Calculated properties

We ran HSE06 on interstitial Co in amorphous ZnSnO3 (remark: this method failed its lab check; a learned potential made the glass) and found that its standard deviation of the (+3/+2) charge transition level above the VBM across sites is 0.14 eV.
We ran r²SCAN+rVV10 with HSE06 band edges on a F substitutional on O in C₁₆H₁₇N₃O₄ (P-1, No. 2) (2i site, fractional coordinates 0.47, 0.39, 0.68, in equilibrium with the competing phases the host would decompose into) (remark: further charges may be stable) and found that its energy of formation for net charge +1 with the electron chemical potential at the VBM is -0.23 eV.
We ran r2SCAN on CaIrO₄ (P2₁, No. 4) and found that its absolute value of the spin moment μS at the Ir site (SOC included) is 0.73 μB.
When BaCoAuP (P4/nmm) is calculated with r²SCAN + SOC, the MCA constant is -0.095 MJ/m³ and the E_MCA is -0.051 meV per magnetic atom.
We ran r²SCAN+U shifted to the HSE06 gap on Ag2NiCoF7 (Imma) and found that its computed onset energy in excess of the band gap Eg is 0.05 eV, its optical absorption edge at 10 μm⁻¹ (direct transitions only) is 2.02 eV, its direct absorption coefficient at 589 nm is 35 per μm and its photovoltaic efficiency limit of a 0.5 μm film from direct optical transitions is 22.6 %.
We ran r²SCAN+rVV10 on NaBa3N (P63/mmc) and found that its ΔEf is -0.42 eV per atom.
We ran r²SCAN + SOC on CFe₃Ge (C2/c, No. 15) and found that its MCA constant is 0.40 MJ/m³ and its E_MCA is 0.046 meV per magnetic atom.
When a Zn interstitial in BeSe₄Zn₃ (P-43m, No. 215) is calculated with r²SCAN with HSE06 band edges, the free-to-bound emission linewidth at room temperature (hole capture in charge state 0) is 0.41 eV.
We ran r²SCAN + SOC on FeNi (P63/mmc) and found that its iron orbital moment m_orb for S ∥ c is 0.061 μB and its local orbital moment on Fe for spin quantisation along the a axis is 0.053 μB.
We ran r²SCAN + SOC on CrPd₆V₂ (Fmmm, No. 69) and found that its Cr orbital moment for magnetization along the b axis is 0.002 μB, its local orbital moment on V for spin quantisation along the a axis is 0.008 μB and its local orbital moment on Cr for spin quantisation along the a axis is 0.012 μB.
When an As interstitial in Al₂AsP (P-4m2, No. 115) is calculated with HSE06 (remark: further charges may be stable), the (+3/+1) charge transition level above the VBM is 0.18 eV, the (+1/0) charge transition level above the VBM is 1.12 eV, the (+1/0) charge transition level below the CBM is 0.80 eV, the (0/−1) charge transition level above the VBM is 1.17 eV and the (0/−1) charge transition level below the CBM is 0.75 eV.
When ClNPu (R-3m, No. 166) is calculated with r²SCAN+rVV10, the Cl NQCC (absolute value) is 4.92 MHz and the Cl NQR frequency ν_NQR (highest line) is 2.48 MHz.
We ran r²SCAN with HSE06 band edges on Ba on La's site in BaLa2O4 (Pnma) (site 4c at 0.08 0.25 0.39, in the growth that favours it most) and found that its energy of formation for net charge 0 with the electron chemical potential at the VBM is 1.12 eV and its energy of formation for net charge -1 with the electron chemical potential at the VBM is 1.92 eV.
When AsBrHg₃S₄ (P6₃mc, No. 186) is calculated with r2SCAN, the EFG Vzz (Hg) is 39.3 ×10²¹ V/m², the ηQ(Hg) is 0.40, the Hg NQCC (absolute value) is 368 MHz and the Hg NQR frequency ν_NQR (highest line) is 189 MHz.
We ran HSE06 + SOC on valence-band holes in Bi₄STe₅ (Cm, No. 8) and found that its 600 K Seebeck coefficient when doped to 1e+18 carriers per cubic centimeter is -5 μV/K and its 600 K Seebeck coefficient when doped to 1e+21 carriers per cubic centimeter is 66 μV/K.
We ran r2SCAN on Au₂NiY₈ (C2/m, No. 12) and found that its Au NQCC (absolute value) is 288 MHz and its Au NQR frequency ν_NQR (highest line) is 152 MHz.
We ran HSE06 on a H interstitial in GeSb₂Te₄ (R3m, No. 160) (remark: further charges may be stable) and found that its (+1/−1) charge transition level above the VBM is 0.10 eV and its (+1/−1) charge transition level below the CBM is 0.30 eV.
We ran r2SCAN on MgCo2Ga2 (P4/m) (remark: The state that began with all its spins parallel lies 49 meV per spin above this order in r2SCAN, which is far less than in the model. So its spins don't follow the model, and none of these values can be relied on) and found that its Néel temperature is 603 K, its molecular-field ordering temperature is 730 K, its θCW is -217 K, its magnon energy bandwidth is 525 meV, its maximum magnon velocity is 140 km/s and its spin-wave velocity along the slowest direction is 80 km/s.
When Hf₂Ir₂Y (I4/mmm, No. 139) is calculated with r2SCAN, the EFG Vzz (Ir) is -14.7 ×10²¹ V/m², the ηQ(Ir) is 0.00, the Ir NQCC (absolute value) is 290 MHz and the Ir NQR frequency ν_NQR (highest line) is 145 MHz.
When valence-band holes in Ba₂Ni₃O₈ (C2/m, No. 12) is calculated with HSE06 + SOC, the 300 K Seebeck coefficient when doped to 1e+18 carriers per cubic centimeter is 711 μV/K, the 300 K Seebeck coefficient when doped to 1e+19 carriers per cubic centimeter is 512 μV/K, the 300 K Seebeck coefficient when doped to 1e+20 carriers per cubic centimeter is 314 μV/K and the 300 K Seebeck coefficient when doped to 1e+21 carriers per cubic centimeter is 123 μV/K.
When MnO₈S₂ (P-1, No. 2) is calculated with r²SCAN+U+rVV10, the elastic constant C44 is 25.1 GPa, the elastic constant C55 is 25.0 GPa, the elastic constant C66 is 47.1 GPa, the elastic constant C14 is -15.6 GPa, the elastic constant C15 is 10.6 GPa and the elastic constant C16 is -10.6 GPa.
When a Cl substitutional on O in Li₃NbO₄ (P2/c, No. 13) (4g (0.26, 0.14, 0.02), in the defect's most favourable growth limit) is calculated with r²SCAN with HSE06 band edges (remark: further charges may be stable), the energy of formation for net charge +1 with the electron chemical potential at the VBM is -2.13 eV.
We ran r2SCAN on Pt₂ReRh₂ (I4/mmm, No. 139) and found that its EFG Vzz (Pt) is 2.43 ×10²¹ V/m² and its ηQ(Pt) is 0.00.
When Co₂PtZr (P4/mmm, No. 123) is calculated with r2SCAN, the magnon stiffness constant D is 251 meV Å² and the exchange constant A is 3.2 pJ/m.
When the 197Au Mössbauer spectrum of AgAuBaPd (R3m, No. 160) is calculated with r2SCAN, the Au Mössbauer ΔEQ is 3.64 mm/s, the EFG Vzz (Au) is 34.3 ×10²¹ V/m² and the ηQ(Au) is 0.00.
We ran r2SCAN on RhIn5 (Pmma) and found that its energy above the ground-state hull is 21 meV per atom.
We ran r²SCAN+rVV10 on the 189Os Mössbauer spectrum of Cl₅KNOOs (P2₁/m, No. 11) and found that its signed quadrupole coupling constant (QCC) of Os is -19.63 mm/s, its EFG Vzz (Os) is -27.6 ×10²¹ V/m² and its ηQ(Os) is 0.01.
We ran r²SCAN + SOC on AlFeMnSi (I-4m2, No. 119) and found that its MCA constant is -0.67 MJ/m³ and its E_MCA is -0.10 meV per magnetic atom.
When CdS₅Zn₄ (P3m1, No. 156) is calculated with r²SCAN + SOC, the intrinsic σ/τ along the a axis at 900 K is 2.4e-05 ×10¹⁸ per Ω m s and the intrinsic c-axis conductivity per unit relaxation time (σc/τ) at T = 900 K is 3.9e-06 ×10¹⁸ per Ω m s.
We ran r2SCAN on AlGa₂La₅ (I4/mcm, No. 140) and found that its ηQ(Al) is 0.00.
When HgKPuSe₃ (Cmcm, No. 63) is calculated with r²SCAN+rVV10, the Hg NQCC (absolute value) is 179 MHz and the Hg NQR frequency ν_NQR (highest line) is 91.6 MHz.
When LiO₆OsYb₂ (P2₁/c, No. 14) is calculated with r2SCAN, the Os NQCC (absolute value) is 96.2 MHz and the Os NQR frequency ν_NQR (highest line) is 52.0 MHz.